Calculations on BH₂F/W(110) with rev-vdW-DF2 yield a d_min(B–W), adsorbate B to surface W of 2.31 Å, a d_min(H–W), adsorbate H to surface W of 1.86 Å, a maximum B–H bond distance in the adsorbate of 1.36 Å and an internal B-F bond length of the adsorbate of 1.37 Å. Calculations on interstitial Si in 4H-SiC in P63mc (net spin 0 μB at charge +4 and 1 μB at charge +3, in a metastable form at charge +3) with HSE06 + one-dimensional multiphonon theory (remark: one charge is never the lowest (negative U); an unsure charge correction; from an extrapolated curve; other routes probably dominate; such values missed their lab check badly, and real capture can be far faster) yield a direct multiphonon electron capture cross-section at room temperature, charge state +4 of 1.7e-18 cm², a direct multiphonon electron capture cross-section at 150 K, charge state +4 of 2.3e-18 cm², a direct multiphonon electron capture cross-section at 450 K, charge state +4 of 2.4e-18 cm², a direct multiphonon electron capture coefficient at room temperature for the defect in charge state +4 of 3.3e-11 cm³/s and a thermal activation energy of σ_n near 300 K, electron capture at q = +4 of 0.01 eV. Calculations on the point defect S_O in baddeleyite-type HfO₂ (O site in a shell of 3 Hf, mean radius 2.08 Å, charge states +1 and 0 with net moments of 1 μB and 0 μB respectively) with r²SCAN (remark: it has rearranged away from the named sites; one charge is never the lowest (negative U); such values missed their lab check) yield a free-to-bound emission linewidth at 0 K (electron capture in charge state +1) of 0.57 eV. With rev-vdW-DF2, we obtain for Hf in place of one Mo atom in the top plane of the Mo(110) surface (remark: this method missed its lab check on pure metals) an E_sub (Hf replacing Mo, solid Hf and Mo as references) of -1.11 eV and a solute segregation energy (zero at the corresponding site 4.4 Å deep, negative where this site is more stable) of -0.61 eV. Calculations on the gas-phase reaction MoEt5 → MoHEt4 + C2H4 with transition-state theory on r²SCAN-D4//PBE0-D3(BJ) (remark: not checked against measurements) yield a log10 of the high-pressure-limit rate constant in s⁻¹ at 200 °C of 1.5, a log10 of the high-pressure-limit rate constant in s⁻¹ at 300 °C of 3.6 and a log10 of the high-pressure-limit rate constant in s⁻¹ at 400 °C of 5.0. With RPBE//rev-vdW-DF2, we obtain for SiClF₂(a) → SiF₂(a) + Cl(a) on the Si-terminated (111) face of CoSi₂ an activation energy (E_a) relative to the adsorbed reactant state of 0.49 eV. With PBEsol on rescaled r²SCAN geometries, we obtain for F trapped at a vacancy of Ru in tetragonal Al₃Ru₂ in #139 (relative to the defect-free crystal, F adjacent to 5 Al, HF as F source and H₂ as by-product, pure Ru as reservoir for the removed Ru) (remark: not checked against measurements) a dissolution energy neglecting zero-point vibrations of 2.00 eV and an energy of solution corrected for zero-point vibrations using r2SCAN frequencies of 1.92 eV. With DD-PBE0 on HSE06 geometries, we obtain for the point defect Ge_N in β-N₄Si₃ (charge 0, spin 1/2, on the N site with 3 Si at a mean 1.73 Å, about C3h symmetry, nucleus: Ge with 3 Si at 2.14 Å, part of the defect and with the most spin) (remark: this charge is never the stable one; the isotropic part lacks core polarization) an isotropic component of the germanium-73 hyperfine tensor of -14.1 MHz and a ⁷³Ge axial hyperfine parameter b (defined by A∥ = a + 2b) of -35.2 MHz. Calculations on an F atom (in F4HOW; bonded to W; one of 4 alike) of the adsorbed product of the step O-WF5* + H2O → O-WF4(OH)* + HF (earlier: WF6 binds at O-H and loses F as HF) on (101) surface of α-cristobalite SiO₂ with a single-silanol density of 4.9 nm⁻² (surface coverage 0.61 nm⁻²) with r²SCAN on r²SCAN+rVV10 geometries (remark: the product may have lower forms) yield a ground-state Bader charge of F of -0.60 e and a spread of initial-state F 1s binding-energy shifts over like sites (maximum minus minimum) of 0.67 eV. With r²SCAN+rVV10, we obtain for Hf₀.₅Zr₀.₅O₂, tetragonal, S.G. P42/nmc (polar-phase (101) in-plane lattice, ε_∥ = +3%, this phase in its lowest-energy epitaxial orientation, single quasirandom Hf₁₆Zr₁₆O₆₄ supercell) (remark: the tetragonal cell is distorted, and is tetragonal only on average) an average volume per cation of 34.07 Å^3 and an average in-plane stress (positive = tensile, negative = compressive) of 2.5 GPa. With CCSD(T)//ωB97X-D3(BJ), we obtain for dissociative ionization of gaseous H₃PO₃ by electron impact to give HOPHO + OH⁺ + 2 e⁻ (parent molecule: phosphonic acid) (remark: not checked against measurements) a thermochemical threshold at 0 K of 18.04 eV. With HSE06, we obtain for an Al atom (bonded to 6 O at 1.83 to 2.06 Å; 2.2 Å into the amorphous Al2O3 from the interface) in a stack of non-crystalline Al₂O₃ on the (2̄01) plane of beta-phase Ga₂O₃ (remark: one small model of the interface; the glass has partly ordered) an IAO partial charge on Al in the ground state of 1.26 e. With TASK on r²SCAN+rVV10 geometries, we obtain for a short-circuited WN(0001)/Hf₀.₅Zr₀.₅O₂(111)/WN(0001) capacitor with a polar Pca2_1 film and N-terminated electrodes (thickness = 6 cation planes, ordered alloy configuration, misfit strain applied to the NiAs-type WN electrodes, abrupt interfaces and a single domain assumed, polarization w.r.t. nonpolar cubic fluorite) (remark: the same calculation in HSE06 missed its lab check; an electrode reconstructed) an electron barrier height for polarization directed away from the interface of 2.27 eV, a φ_Bn at the interface where P points from the film into the electrode of 2.90 eV, a hole injection barrier at the electrode from which the polarization points away of 3.05 eV and a hole barrier Φ_h at the interface with positive bound polarization charge of 2.42 eV. Calculations on AuGa in Pnma (r2SCAN structure, axes b < a < c) with PBEsol + Boltzmann transport with a constant mean free path (remark: not checked against measurements) yield an orbital MR (B ⊥ I, Bλ = 100 T nm, three-axis average) of 1.9 %, an orbital MR (B ⊥ I, Bλ = 1000 T nm, three-axis average) of 44 %, an orbital contribution to the longitudinal magnetoresistance at Bλ = 100 T nm, averaged over x, y and z of 0.85 % and an orbital contribution to the longitudinal magnetoresistance at Bλ = 1000 T nm, averaged over x, y and z of 16 %. Calculations on a C atom (in C2H6N; bonded to 3 H and N; one of 2 alike) of the adsorbed product of the step Hf(NMe2)4 → Hf(NMe2)3* + NMe2* on bare rutile TiO2(110) (coverage 0.87 per nm²) with PBEsol ΔSCF on r²SCAN+rVV10 geometries (remark: not checked against measurements; the product may have lower forms) yield a C 1s binding energy shift relative to C bonded to 3 H and one N in gas-phase TDMAH of 0.19 eV. Calculations on an O atom (bonded to 3 In at 2.03 to 2.09 Å) in amorphous indium gallium zinc oxide with an atomic ratio of In:Ga:Zn = 3:2:1 (defect-free, melt-quenched sample 1) with LAK on r²SCAN geometries (remark: such values missed their lab check; a learned potential made the glass) yield a ¹⁷O quadrupolar coupling constant C_Q of 4.70 MHz. Calculations on gaseous GaBr3(NHMe2) (name: tribromo(dimethylamine)gallium) with ωB97M-V//ωB97X-D3(BJ) yield a Br 4p component of the MO hosting the attached electron after geometry relaxation of the anion of 42 %, a Ga 4s component of the MO hosting the attached electron after geometry relaxation of the anion of 38 %, a Ga 4p component of the MO hosting the attached electron after geometry relaxation of the anion of 12 %, a fraction of the relaxed anion's excess-electron orbital outside the occupied free-atom shells of 4 % and an excess-electron orbital RMS radius (optimised anion) of 2.4 Å. With DD-r²SCAN, we obtain for the point defect K_Ga in α-GaN (charge-state-specific ground-state geometry) (remark: not checked against measurements) a lowest eigenvalue of the elastic dipole tensor in charge state -2, with the Fermi level at the VBM (positive for lattice expansion) of 19.8 eV, an elastic dipole P_mid (intermediate eigenvalue, positive for outward expansion of the crystal), charge -2, E_F = VBM of 19.8 eV and a highest principal component of the elastic dipole tensor, P_max (charge state -2, Fermi level at the valence band maximum, positive for expansion of the host) of 21.6 eV. Calculations on the gas-phase ion-pair formation e⁻ + SnCl2(SMe2) → SnCl2⁻ + Me2S⁺ + e⁻ with PBE0-D3(BJ)//ωB97X-D3(BJ) (remark: not checked against measurements) yield a thermochemical threshold at 0 K of 7.74 eV. With harmonic transition-state theory on r²SCAN+rVV10//rev-vdW-DF2, we obtain for the *Al(N(CH₃)₂)2 + *TiF₄ → *Al(N(CH₃)₂)2F + *TiF₃ step over the Al-terminated γ-TiAl (110) facet (remark: the same calculation in rev-vdW-DF2 missed its lab check on barriers; the slab's lower magnetic state isn't used) a log10 k_fwd (s⁻¹ per site, unit coverages) at 200 °C of 7.7, a log10 k_fwd (s⁻¹ per site, unit coverages) at 300 °C of 8.6 and a log10 k_fwd (s⁻¹ per site, unit coverages) at 400 °C of 9.2. Calculations on an intermediate of the gas-phase ligand exchange Rh(hfac)(CO)2 + AlH3 → RhH(CO)2 + AlH2(hfac) (singlet, with both the old and the new bonds; hfac: hexafluoroacetylacetonate) with ωB97M-V//ωB97X-D3(BJ) (remark: not checked against measurements) yield a H(298 K) − ΣH(free reactants, 298 K) of -130.4 kJ mol⁻¹. With r²SCAN, we obtain for an O atom (bonded to 4 Zn; 3.14 Å from the defect) at interstitial H (charge -1; as a hydroxyl; nearest metals Zn at 2.5 Å, Zn at 2.6 Å, In at 2.7 Å, In at 2.8 Å and Zn at 2.9 Å) in amorphous In-Ga-Zn oxide (In:Ga:Zn = 1:1:4) (remark: such values missed their lab check; a learned potential made the glass; it may ionize in a larger cell; metals trap two of the electrons, and in HSE06 such forms are almost never as stable as charge +1; the sign means little, as η is near 1) a ¹⁷O quadrupolar coupling constant C_Q of -1.87 MHz and a η_Q of 0.95. Calculations on the HF-promoted aqueous hydrolysis of the Si-Si bond of SiH₂(SiH₃)-SiH₃ (Si cluster model) (3 more waters included explicitly, 1 mol dm⁻³ etchant, proceeds directly with no adduct) with ωB97M-V/C-PCM//B3LYP-D4 (remark: this method missed its lab check) yield a G(reactant complex) − G(separated reactants) at 25 °C of 35.6 kJ mol⁻¹, a relative free energy of the TS (Si-O formation, Si-Si cleavage and 4 H transfers, separated reactants = 0, 25 °C) of 147.2 kJ mol⁻¹ and a Gibbs free energy of the product complex relative to the separated reactants at 25 °C of -36.6 kJ mol⁻¹. Calculations on gaseous GaCpMe2 (name: (cyclopentadienyl)dimethylgallium) with ωB97M-V//ωB97X-D3(BJ) (remark: not checked against measurements) yield an IE_v of 8.31 eV, an AIE of 7.71 eV, an adiabatic EA with rearrangement of the anion of 0.11 eV and a VDE of the rearranged anion of 1.19 eV.